DFT results

tetragonal intermetallic HfAg3(100) surface in P4/nmm, 8.0 Å slab by DFT (r2SCAN) -> average nearest-neighbor distance ⟨dNN⟩ 2.838 Å, film thickness measured between the outermost atomic centers 6.782 Å, shortest interatomic distance d_min 2.760 Å
rhombohedral intermetallic Ta2Mo3(0001) surface in R-3m, 13.9 Å slab by DFT (r2SCAN) -> average nearest-neighbor distance ⟨dNN⟩ 2.677 Å, film thickness measured between the outermost atomic centers 12.58 Å, shortest interatomic distance d_min 2.534 Å
tetragonal intermetallic Co3Ag2Cu2(100) surface in I4mm, 6.6 Å slab by DFT (PBEsol) -> average nearest-neighbor distance ⟨dNN⟩ 2.416 Å, film thickness measured between the outermost atomic centers 5.741 Å, shortest interatomic distance d_min 2.144 Å
cubic rubidium sodium chromium fluoride Rb2NaCrF6(110) surface in Fm-3m, 5.9 Å slab by hybrid DFT (HSE06) -> average nearest-neighbor distance ⟨dNN⟩ 2.101 Å, film thickness measured between the outermost atomic centers 5.267 Å, shortest interatomic distance d_min 1.859 Å